crystal	symmetry	functional	atomic volume [Å^3/atom]
tetragonal Ni$_5$PdSbTe$_2$	I4mm	r2SCAN	16.2